Relaxed structures from a DFT study of these cases:
- a Ga dangling bond (backed by three N) with added NH2 near the interface of SiO2 on the polar faces of Al0.25Ga0.75N
- a Ga dangling bond (backed by three N) near the interface of SiO2 on the polar faces of Al0.25Ga0.75N

They can include metastable forms and reference structures, such as a clean host or a free molecule. Learned potentials proposed many of the starting structures, and made any amorphous part.

A periodic cell (Al20Ga59H7N76O73Si33, charge +1, net moment 1 μB), relaxed in r2SCAN:
268
Lattice="11.4786 0 0 -0.4415 11.4701 0 0.8757 -0.6175 24.9292" pbc="T T T"
N 2.301 8.823 0.449
N 8.497 7.162 0.489
N 4.628 11.045 0.586
N 9.406 4.142 0.686
N 6.244 4.879 0.75
N 3.297 5.702 0.723
N 0.163 6.432 0.706
N 5.424 7.916 0.685
N 10.757 9.548 0.846
N 7.788 10.308 0.842
N 1.88 0.4 0.872
N 10.377 1.119 0.932
N 7.227 1.889 0.869
N 1.036 3.381 0.853
N 4.134 2.684 0.958
Ga 8.033 5.393 1.249
Ga 10.294 7.698 1.228
Ga 4.097 9.284 1.212
Ga 6.796 0.068 1.344
Ga 3.748 0.833 1.301
Ga 11.156 4.686 1.337
Ga 1.923 7.018 1.264
Ga 7.222 8.5 1.301
Al 1.053 10.051 1.278
Ga 9.015 2.378 1.401
Ga 2.788 3.962 1.428
Al 5.022 6.16 1.375
Al 9.488 10.841 1.432
Al 0.596 1.643 1.458
Ga 5.913 3.155 1.499
N 8.036 5.439 3.243
N 10.276 7.71 3.212
N 4.109 9.214 3.222
N 1.103 9.972 3.201
N 6.778 0.076 3.301
N 3.729 0.843 3.285
N 0.629 1.634 3.326
N 8.976 2.394 3.349
N 11.172 4.68 3.289
N 5.008 6.208 3.28
N 1.975 7.002 3.259
N 7.162 8.473 3.255
N 9.447 10.783 3.309
N 5.911 3.195 3.415
N 2.81 3.987 3.367
Ga 1.953 0.316 3.868
Ga 10.324 1.112 3.92
Ga 4.124 2.641 3.939
Ga 1.032 3.426 3.943
Ga 9.391 4.2 3.916
Al 6.322 4.966 3.914
Al 3.265 5.74 3.904
Ga 0.166 6.474 3.866
Ga 8.517 7.212 3.886
Al 5.427 7.978 3.859
Al 2.385 8.75 3.876
Ga 10.784 9.491 3.855
Ga 7.663 10.262 3.908
Ga 4.576 11.009 3.908
Ga 7.212 1.861 3.96
N 1.94 0.329 5.823
N 6.327 4.966 5.817
N 3.234 5.749 5.817
N 8.524 7.238 5.847
N 5.417 8.018 5.778
N 2.406 8.729 5.812
N 10.776 9.504 5.809
N 10.317 1.102 5.862
N 7.193 1.829 5.902
N 4.117 2.639 5.89
N 0.995 3.436 5.884
N 9.439 4.206 5.871
N 0.187 6.446 5.851
N 7.624 10.299 5.873
N 4.601 10.997 5.885
Ga 8.981 2.389 6.445
Ga 2.786 3.95 6.441
Al 11.178 4.693 6.436
Al 1.926 6.977 6.413
Ga 10.302 7.737 6.449
Al 4.144 9.245 6.443
Ga 1.056 10.019 6.443
Ga 9.431 10.77 6.437
Al 6.768 0.078 6.474
Ga 3.703 0.827 6.465
Ga 0.613 1.608 6.452
Ga 5.904 3.179 6.477
Ga 8.08 5.457 6.508
Ga 5.016 6.241 6.491
Ga 7.178 8.498 6.489
N 11.173 4.667 8.329
N 1.929 6.955 8.33
N 6.764 0.1 8.378
N 3.674 0.872 8.435
N 0.643 1.563 8.409
N 8.977 2.376 8.373
N 5.87 3.221 8.443
N 2.814 3.91 8.399
N 10.275 7.765 8.406
N 4.182 9.219 8.367
N 1.065 10.082 8.418
N 9.439 10.757 8.382
N 8.033 5.44 8.47
N 5.064 6.24 8.503
N 7.134 8.472 8.464
Al 4.131 2.658 8.912
Ga 0.112 6.461 8.929
Ga 2.384 8.758 8.91
Al 1.953 0.354 9.024
Ga 10.299 1.089 8.964
Ga 7.21 1.9 9.017
Ga 1.014 3.383 8.966
Ga 9.405 4.157 9.004
Ga 3.28 5.691 8.999
Ga 7.66 10.272 8.994
Ga 4.57 11.027 9.012
Al 6.323 4.943 9.132
Ga 8.514 7.235 9.102
Ga 10.776 9.53 9.067
Al 5.427 8 9.151
N 4.102 2.702 10.772
N 10.288 1.105 10.878
N 0.96 3.302 10.938
N 9.423 4.096 10.922
N 0.148 6.481 10.861
N 2.367 8.678 10.855
N 7.69 10.282 10.916
N 1.979 0.377 10.986
N 7.255 1.909 10.974
N 3.204 5.711 11.031
N 4.541 11.007 11.016
N 6.316 4.925 11.108
N 8.535 7.239 11.052
N 10.825 9.573 11.079
Al 1.869 6.951 11.168
N 5.344 8.066 11.163
Ga 2.762 3.882 11.43
Ga 6.801 0.105 11.519
Ga 3.793 0.959 11.454
Al 0.53 1.521 11.522
Ga 11.167 4.683 11.487
Ga 9.423 10.819 11.541
Al 9.017 2.362 11.561
Ga 5.841 3.076 11.599
Ga 1.177 10.033 11.567
Ga 8.165 5.406 11.667
Ga 10.325 7.741 11.744
Ga 7.223 8.54 11.695
Al 3.945 9.324 11.673
Ga 4.993 6.213 11.821
O 5.069 2.047 13.056
O 2.695 9.747 13.113
O 11.752 1.048 13.188
N 2.197 3.543 13.231
O 6.973 -0.032 13.292
O 9.327 2.163 13.257
O 11.427 5.097 13.256
H 10.561 7.825 13.255
O 8.749 5.252 13.372
O 7.555 8.943 13.456
H 2.061 2.606 13.61
H 1.442 4.165 13.576
O 4.945 5.974 13.644
O 9.121 11.067 13.731
Si 10.32 1.118 13.967
Si 7.526 10.437 14.046
Si 10.118 5.231 14.208
O 3.301 7.705 14.625
Si 5.248 2.308 14.666
Si 3.032 9.291 14.693
O 6.423 3.443 14.793
O 4.424 10.06 14.912
Si 4.144 6.361 14.994
O 3.765 2.758 15.182
O 10.232 4.003 15.244
O 10.146 6.55 15.178
O 2.979 5.245 15.309
O 10.665 1.468 15.508
O 5.633 1.038 15.566
O 6.947 10.503 15.567
O 1.207 3.228 15.805
O 1.919 9.562 15.832
Si 2.742 3.765 15.938
O 7.802 5.606 15.889
Si 5.397 10.936 15.868
Si 11.098 2.947 16.074
Si 7.163 4.1 16.09
Si 8.998 6.683 16.299
O 5.055 6.59 16.35
O 8.688 8.28 16.52
O 10.955 9.685 16.659
O 8.174 3.028 16.754
O 5.964 4.3 17.167
Si 1 9.412 17.182
Si 9.509 9.413 17.365
O 4.896 10.599 17.356
O 3.085 3.783 17.479
O 10.64 3.059 17.626
O 8.64 10.76 17.643
Si 5.622 5.795 17.691
O 9.511 6.184 17.753
O 1.098 7.946 17.915
Si 9.077 2.977 18.115
O 1.475 10.55 18.255
O 6.962 6.325 18.481
Si 3.188 4.644 18.829
O 4.442 5.672 18.779
Si 5.385 -0.43 18.917
O 8.884 1.599 18.907
Si 8.462 5.807 18.935
O 9.911 8.922 18.86
Si 8.492 0.042 18.981
O 1.87 5.564 18.98
O 4.514 0.931 19.127
O 8.587 4.191 19.084
O 6.918 -0.067 19.175
Si 1.403 7.085 19.286
Si 1.71 -0.346 19.777
O 4.457 9.753 19.793
O 3.426 3.471 19.897
O 2.12 1.208 19.963
O 2.617 7.844 20.029
Si 3.606 1.876 20.108
Si 9.985 9.851 20.201
O 11.211 10.895 20.183
O 8.927 6.527 20.296
O 11.597 6.886 20.271
O 8.678 10.781 20.285
Si 3.286 9.136 20.735
O 2.168 10.302 20.838
Si 10.217 7.135 21.071
O 10.095 8.729 21.338
O 4.348 1.88 21.535
O 5.808 -0.268 22.081
O 3.66 8.675 22.254
Si 5.266 1.139 22.611
O 10.126 6.452 22.569
O 5.359 4.165 23.237
O 1.573 7.295 23.232
O 6.165 8.618 23.152
O 11.491 4.26 23.284
O 2.761 4.683 23.345
O 6.461 1.917 23.39
O 10.205 1.9 23.383
O 8.791 4.094 23.382
O 7.41 6.238 23.395
O 1.563 0.87 23.498
O 4.687 6.592 23.536
Ga 6.031 10.354 23.521
O 8.215 -0.575 23.568
O 8.748 8.316 23.564
Si 2.707 8.37 23.552
O 10.352 10.337 23.623
O 4.15 0.617 23.749
Ga 7.03 3.703 23.728
Ga 1.2 5.558 23.677
Si 8.967 6.729 23.675
O 1.997 9.845 23.684
Si 10.218 3.446 23.795
Si 4.212 5.058 23.847
Si 6.159 7.218 23.834
Ga 11.295 0.581 23.877
Si 2.724 -0.072 24.038
Si 8.877 9.843 23.997
H 8.062 1.245 24.772
H 1.942 2.752 24.756
H 11.578 9.026 24.753
H 5.104 2.115 24.874

A periodic cell (Al20Ga59H7N76O73Si33, charge +2), relaxed in r2SCAN:
268
Lattice="11.4786 0 0 -0.4415 11.4701 0 0.8757 -0.6175 24.9292" pbc="T T T"
N 8.511 7.168 0.492
N 2.316 8.831 0.454
N 4.643 11.058 0.586
N 9.425 4.151 0.7
N 3.311 5.712 0.738
N 0.177 6.439 0.722
N 5.438 7.929 0.69
N 6.258 4.89 0.756
N 7.804 10.319 0.849
N 1.898 0.412 0.882
N 10.397 1.127 0.943
N 7.245 1.899 0.872
N 1.055 3.391 0.871
N 10.773 9.557 0.851
N 4.152 2.696 0.968
Ga 8.049 5.402 1.247
Ga 10.307 7.708 1.225
Ga 4.112 9.297 1.207
Ga 6.812 0.078 1.339
Ga 3.768 0.843 1.296
Ga 11.173 4.694 1.347
Ga 1.939 7.03 1.264
Ga 7.238 8.51 1.297
Al 1.071 10.061 1.275
Ga 9.034 2.385 1.401
Ga 2.806 3.973 1.439
Al 5.04 6.173 1.374
Al 9.505 10.849 1.433
Al 0.614 1.653 1.466
Ga 5.934 3.166 1.498
N 8.06 5.452 3.248
N 10.297 7.724 3.217
N 4.131 9.227 3.226
N 1.124 9.984 3.205
N 6.801 0.087 3.303
N 3.753 0.852 3.289
N 0.652 1.648 3.345
N 11.197 4.689 3.312
N 5.032 6.221 3.284
N 1.996 7.017 3.266
N 7.185 8.484 3.259
N 9.469 10.794 3.316
N 8.999 2.404 3.357
N 5.938 3.205 3.42
N 2.832 3.997 3.391
Ga 1.979 0.322 3.861
Ga 10.343 1.12 3.918
Ga 4.156 2.645 3.931
Ga 9.407 4.21 3.913
Al 6.346 4.978 3.91
Al 3.29 5.761 3.896
Ga 0.188 6.493 3.858
Ga 8.539 7.225 3.885
Al 5.451 7.994 3.854
Al 2.409 8.766 3.875
Ga 10.807 9.502 3.856
Ga 7.686 10.272 3.905
Ga 4.602 11.018 3.906
Ga 7.236 1.868 3.958
Ga 1.055 3.437 3.954
N 1.973 0.336 5.827
N 6.356 4.978 5.819
N 3.267 5.775 5.817
N 5.447 8.036 5.779
N 2.434 8.747 5.817
N 10.805 9.519 5.819
N 10.344 1.111 5.872
N 7.227 1.837 5.907
N 4.158 2.644 5.893
N 1.028 3.449 5.942
N 9.461 4.217 5.877
N 0.212 6.467 5.853
N 8.553 7.251 5.854
N 7.653 10.312 5.878
N 4.631 11.011 5.889
Ga 0.639 1.584 6.428
Ga 9.009 2.399 6.448
Ga 2.86 3.976 6.389
Al 11.185 4.732 6.407
Al 1.951 7 6.407
Al 4.173 9.26 6.444
Ga 9.456 10.775 6.443
Al 6.798 0.087 6.478
Ga 3.735 0.831 6.466
Ga 5.947 3.189 6.47
Ga 8.107 5.474 6.509
Ga 5.056 6.263 6.48
Ga 10.328 7.756 6.455
Ga 7.207 8.513 6.488
Ga 1.085 10.029 6.453
N 11.197 4.696 8.336
N 1.953 6.975 8.326
N 6.797 0.109 8.388
N 3.705 0.883 8.437
N 0.685 1.585 8.448
N 9.016 2.386 8.382
N 5.913 3.229 8.44
N 2.879 3.938 8.395
N 10.309 7.78 8.418
N 4.211 9.233 8.371
N 1.097 10.108 8.434
N 9.476 10.771 8.393
N 8.071 5.45 8.478
N 5.103 6.256 8.496
N 7.169 8.485 8.468
Ga 1.075 3.418 8.614
Al 4.184 2.652 8.897
Ga 0.148 6.491 8.947
Ga 2.414 8.779 8.919
Ga 10.326 1.097 8.981
Ga 7.246 1.904 9.022
Ga 9.428 4.162 9.016
Ga 3.318 5.742 8.977
Ga 7.694 10.282 9.001
Ga 4.6 11.038 9.023
Al 2.004 0.366 9.071
Al 6.355 4.954 9.124
Ga 8.546 7.25 9.107
Al 5.462 8.018 9.147
Ga 10.813 9.546 9.085
N 4.153 2.693 10.753
N 10.329 1.097 10.889
N 9.462 4.091 10.932
N 0.183 6.471 10.88
N 2.397 8.68 10.859
N 7.722 10.281 10.928
N 2.029 0.381 11.028
N 7.297 1.907 10.986
N 3.242 5.744 11.007
N 4.568 11.015 11.022
N 6.338 4.926 11.1
N 8.564 7.244 11.059
N 10.866 9.577 11.096
Al 1.896 6.966 11.193
N 5.372 8.075 11.155
Ga 2.927 3.936 11.384
Ga 6.83 0.099 11.528
Ga 3.849 0.973 11.542
Al 0.537 1.395 11.633
Al 9.062 2.352 11.58
Ga 5.893 3.073 11.598
N 1.011 3.257 11.569
Ga 11.139 4.726 11.578
Ga 1.219 10.03 11.632
Ga 9.449 10.803 11.562
Ga 8.177 5.414 11.66
Ga 7.244 8.542 11.705
Al 3.974 9.333 11.668
Ga 5.041 6.239 11.821
Ga 10.349 7.755 11.765
N 1.806 3.484 12.874
O 5.024 1.993 13.02
O 2.643 9.778 13.104
O 6.947 -0.034 13.302
O 11.729 0.82 13.25
O 9.387 2.113 13.262
O 11.376 5.229 13.315
H 10.558 7.855 13.278
H 1.864 2.63 13.432
H 1.274 4.196 13.418
O 8.699 5.222 13.371
O 7.479 8.92 13.478
O 4.926 5.952 13.622
O 9.063 11.012 13.79
Si 10.301 1.026 14.02
Si 7.464 10.413 14.077
Si 10.048 5.26 14.243
O 3.25 7.689 14.533
Si 5.16 2.279 14.646
Si 2.973 9.272 14.68
O 6.346 3.406 14.766
O 4.373 10.027 14.888
Si 4.084 6.346 14.951
O 3.658 2.753 15.064
O 10.163 3.997 15.227
O 2.909 5.228 15.206
O 10.044 6.577 15.196
O 10.63 1.452 15.538
O 5.518 1.013 15.557
O 6.866 10.495 15.586
O 1.133 3.238 15.72
O 1.871 9.52 15.823
Si 2.669 3.763 15.867
O 7.711 5.601 15.867
Si 5.311 10.913 15.871
Si 11.037 2.952 16.065
Si 7.085 4.086 16.066
O 4.964 6.576 16.323
Si 8.887 6.691 16.31
O 8.589 8.288 16.529
O 10.902 9.642 16.635
O 8.108 3.029 16.733
O 5.877 4.285 17.128
Si 0.944 9.381 17.176
O 4.794 10.566 17.346
O 3.016 3.786 17.406
Si 9.455 9.404 17.355
O 10.577 3.08 17.613
O 8.615 10.77 17.617
Si 5.539 5.778 17.667
O 9.415 6.178 17.748
O 1.053 7.917 17.905
Si 9.01 2.98 18.099
O 1.41 10.526 18.244
O 6.876 6.304 18.466
O 4.359 5.648 18.749
Si 3.112 4.61 18.785
O 9.857 8.915 18.848
Si 5.33 -0.466 18.907
O 8.82 1.597 18.881
Si 8.376 5.795 18.937
Si 8.444 0.036 18.953
O 1.792 5.523 18.959
O 6.87 -0.103 19.119
O 4.47 0.897 19.127
O 8.506 4.18 19.075
Si 1.351 7.052 19.275
Si 1.661 -0.383 19.776
O 3.363 3.428 19.836
O 4.416 9.719 19.789
O 2.086 1.164 19.985
O 2.579 7.789 20.019
Si 3.566 1.846 20.104
Si 9.926 9.845 20.19
O 11.16 10.878 20.185
O 8.858 6.514 20.293
O 11.538 6.878 20.254
O 8.624 10.782 20.263
Si 3.242 9.088 20.719
O 2.11 10.24 20.823
Si 10.158 7.126 21.053
O 10.022 8.719 21.326
O 4.332 1.889 21.522
O 5.805 -0.253 22.072
O 3.642 8.648 22.238
Si 5.264 1.157 22.598
O 10.1 6.447 22.554
O 5.363 4.172 23.248
O 6.155 8.631 23.156
O 11.498 4.271 23.294
O 1.557 7.31 23.26
O 6.465 1.929 23.378
O 10.212 1.905 23.405
O 8.801 4.104 23.402
O 2.766 4.69 23.363
O 7.407 6.242 23.401
O 1.575 0.881 23.512
Ga 6.042 10.371 23.505
O 8.227 -0.569 23.572
O 4.689 6.6 23.551
O 8.743 8.318 23.583
Si 2.71 8.372 23.553
O 10.365 10.338 23.631
Ga 7.038 3.71 23.725
Ga 1.206 5.567 23.684
Si 8.965 6.729 23.677
O 2.023 9.858 23.694
O 4.161 0.639 23.755
Si 10.23 3.453 23.805
Si 6.162 7.23 23.836
Ga 11.307 0.584 23.879
Si 4.219 5.066 23.857
Si 2.74 -0.058 24.045
Si 8.888 9.848 24.001
H 8.085 1.256 24.774
H 1.962 2.764 24.774
H 11.593 9.034 24.758
H 5.116 2.13 24.882

A periodic cell (Al20Ga59H7N76O73Si33, charge +2), relaxed in r2SCAN:
268
Lattice="11.4786 0 0 -0.4415 11.4701 0 0.8757 -0.6175 24.9292" pbc="T T T"
N 8.511 7.173 0.493
N 2.316 8.835 0.456
N 4.644 11.062 0.588
N 9.425 4.155 0.702
N 3.312 5.716 0.74
N 0.177 6.443 0.724
N 5.438 7.933 0.692
N 6.259 4.894 0.758
N 1.899 0.416 0.884
N 10.397 1.131 0.945
N 7.246 1.903 0.874
N 1.055 3.395 0.873
N 10.773 9.561 0.853
N 7.804 10.323 0.851
N 4.152 2.7 0.97
Ga 8.049 5.406 1.249
Ga 10.308 7.712 1.227
Ga 4.113 9.301 1.209
Ga 6.812 0.082 1.341
Ga 3.768 0.847 1.298
Ga 11.174 4.698 1.349
Ga 1.939 7.035 1.266
Ga 7.238 8.515 1.299
Al 1.071 10.065 1.277
Ga 9.034 2.389 1.403
Ga 2.806 3.977 1.441
Al 5.04 6.177 1.376
Al 9.505 10.853 1.435
Al 0.614 1.657 1.468
Ga 5.934 3.17 1.5
N 10.297 7.729 3.219
N 4.131 9.232 3.227
N 1.125 9.988 3.207
N 6.801 0.091 3.305
N 3.753 0.857 3.291
N 0.652 1.653 3.347
N 11.197 4.693 3.314
N 8.06 5.456 3.25
N 5.033 6.226 3.286
N 1.996 7.021 3.268
N 7.186 8.489 3.26
N 9.47 10.798 3.318
N 8.999 2.408 3.359
N 5.938 3.209 3.422
N 2.832 4.001 3.393
Ga 1.98 0.326 3.863
Ga 10.343 1.124 3.92
Ga 4.156 2.649 3.932
Ga 9.407 4.214 3.915
Al 6.346 4.983 3.912
Al 3.29 5.765 3.898
Ga 0.188 6.498 3.86
Ga 8.539 7.229 3.887
Al 5.452 7.998 3.856
Al 2.409 8.77 3.877
Ga 10.807 9.507 3.858
Ga 7.686 10.276 3.907
Ga 4.603 11.022 3.908
Ga 7.237 1.872 3.96
Ga 1.055 3.441 3.955
N 1.973 0.34 5.829
N 6.356 4.982 5.82
N 3.267 5.78 5.818
N 5.448 8.04 5.782
N 2.434 8.751 5.819
N 10.806 9.523 5.82
N 10.344 1.115 5.873
N 7.227 1.842 5.909
N 4.158 2.649 5.895
N 1.029 3.454 5.944
N 9.461 4.221 5.879
N 0.212 6.472 5.855
N 8.553 7.256 5.856
N 7.653 10.316 5.88
N 4.631 11.015 5.891
Ga 0.639 1.588 6.43
Ga 2.86 3.981 6.39
Al 11.185 4.737 6.409
Al 1.951 7.004 6.408
Al 4.173 9.264 6.446
Ga 9.456 10.78 6.445
Al 6.798 0.092 6.48
Ga 3.735 0.835 6.468
Ga 9.01 2.403 6.45
Ga 5.948 3.193 6.472
Ga 8.107 5.479 6.511
Ga 5.056 6.267 6.482
Ga 10.328 7.761 6.456
Ga 7.208 8.517 6.49
Ga 1.085 10.033 6.455
N 11.197 4.701 8.337
N 1.953 6.98 8.328
N 6.797 0.114 8.39
N 3.706 0.887 8.439
N 0.685 1.59 8.45
N 9.016 2.39 8.384
N 5.913 3.234 8.442
N 2.88 3.943 8.396
N 10.309 7.785 8.42
N 4.211 9.237 8.373
N 1.098 10.113 8.436
N 9.476 10.776 8.395
N 8.071 5.455 8.48
N 5.103 6.26 8.497
N 7.169 8.49 8.47
Ga 1.075 3.423 8.613
Al 4.184 2.657 8.899
Ga 0.148 6.496 8.949
Ga 2.414 8.784 8.921
Ga 10.326 1.102 8.983
Ga 7.246 1.909 9.023
Ga 9.428 4.167 9.018
Ga 3.318 5.746 8.978
Ga 7.694 10.286 9.003
Ga 4.6 11.043 9.025
Al 2.004 0.371 9.073
Al 6.355 4.958 9.126
Ga 8.546 7.255 9.109
Al 5.462 8.022 9.149
Ga 10.813 9.551 9.086
N 4.153 2.698 10.754
N 10.329 1.102 10.891
N 9.462 4.096 10.933
N 0.184 6.476 10.881
N 2.397 8.685 10.861
N 7.723 10.286 10.93
N 2.029 0.386 11.03
N 7.298 1.912 10.988
N 3.242 5.749 11.008
N 4.568 11.02 11.023
N 6.339 4.931 11.102
N 8.565 7.249 11.062
N 10.866 9.582 11.097
Al 1.897 6.971 11.194
N 5.372 8.08 11.157
Ga 2.926 3.941 11.384
Ga 6.831 0.104 11.53
Ga 3.849 0.978 11.544
Al 0.537 1.401 11.635
Al 9.062 2.357 11.582
Ga 5.893 3.078 11.599
N 1.012 3.263 11.571
Ga 11.139 4.731 11.578
Ga 1.219 10.035 11.634
Ga 9.449 10.808 11.564
Ga 8.177 5.419 11.662
Ga 7.244 8.547 11.707
Al 3.974 9.338 11.67
Ga 5.041 6.243 11.823
Ga 10.35 7.76 11.767
N 1.807 3.49 12.877
O 5.023 1.997 13.021
O 2.643 9.784 13.106
O 6.947 -0.028 13.305
O 11.729 0.826 13.252
O 9.386 2.118 13.264
O 11.375 5.234 13.316
H 10.562 7.857 13.28
H 1.863 2.636 13.434
H 1.275 4.202 13.42
O 8.698 5.224 13.374
O 7.479 8.925 13.481
O 4.925 5.952 13.624
O 9.064 11.017 13.793
Si 10.301 1.032 14.022
Si 7.465 10.418 14.08
Si 10.047 5.264 14.245
O 3.25 7.692 14.528
Si 5.16 2.284 14.647
Si 2.974 9.275 14.68
O 6.346 3.409 14.767
O 4.376 10.027 14.889
Si 4.082 6.349 14.952
O 3.658 2.76 15.064
O 10.163 4.002 15.23
O 2.907 5.233 15.208
O 10.042 6.582 15.197
O 10.629 1.456 15.54
O 5.514 1.016 15.557
O 6.866 10.501 15.589
O 1.133 3.242 15.722
O 1.874 9.523 15.825
Si 2.668 3.767 15.869
O 7.71 5.607 15.867
Si 5.31 10.917 15.872
Si 11.036 2.956 16.067
Si 7.084 4.091 16.066
O 4.961 6.581 16.324
Si 8.886 6.697 16.311
O 8.59 8.293 16.53
O 10.905 9.645 16.636
O 8.108 3.036 16.734
O 5.875 4.291 17.128
Si 0.945 9.384 17.178
O 4.79 10.569 17.346
O 3.016 3.79 17.407
Si 9.457 9.409 17.355
O 10.576 3.084 17.615
O 8.62 10.776 17.616
Si 5.538 5.783 17.668
O 9.414 6.183 17.749
O 1.054 7.92 17.906
Si 9.009 2.985 18.101
O 1.412 10.529 18.246
O 6.875 6.31 18.466
Si 3.112 4.614 18.787
O 4.359 5.652 18.75
O 9.858 8.92 18.849
Si 5.33 -0.463 18.907
O 8.816 1.603 18.882
Si 8.375 5.801 18.938
Si 8.445 0.04 18.952
O 1.791 5.527 18.961
O 6.871 -0.105 19.116
O 4.474 0.901 19.129
O 8.504 4.185 19.077
Si 1.351 7.055 19.276
Si 1.662 -0.379 19.777
O 3.364 3.431 19.837
O 4.415 9.722 19.79
O 2.088 1.168 19.985
O 2.579 7.792 20.021
Si 3.568 1.85 20.105
Si 9.927 9.849 20.191
O 11.161 10.882 20.185
O 8.857 6.519 20.293
O 11.537 6.882 20.255
O 8.625 10.787 20.263
Si 3.243 9.091 20.721
O 2.11 10.243 20.825
Si 10.158 7.131 21.054
O 10.022 8.724 21.327
O 4.333 1.894 21.524
O 5.805 -0.249 22.074
O 3.642 8.651 22.239
Si 5.264 1.161 22.6
O 10.1 6.451 22.555
O 6.155 8.634 23.158
O 5.363 4.175 23.25
O 11.498 4.276 23.295
O 1.557 7.314 23.262
O 6.466 1.933 23.379
O 10.213 1.909 23.406
O 8.801 4.107 23.403
O 2.767 4.694 23.365
O 7.407 6.245 23.403
O 1.575 0.885 23.513
Ga 6.042 10.375 23.507
O 8.227 -0.565 23.573
O 4.69 6.604 23.552
O 8.743 8.322 23.585
Si 2.711 8.376 23.555
O 10.365 10.342 23.633
Ga 7.038 3.715 23.727
Ga 1.206 5.571 23.686
Si 8.966 6.734 23.678
O 2.024 9.862 23.695
O 4.161 0.644 23.756
Si 10.23 3.458 23.807
Si 6.162 7.234 23.838
Ga 11.308 0.588 23.881
Si 4.219 5.069 23.859
Si 2.741 -0.054 24.046
Si 8.888 9.852 24.002
H 8.085 1.26 24.776
H 1.962 2.768 24.775
H 11.593 9.038 24.76
H 5.116 2.134 24.884
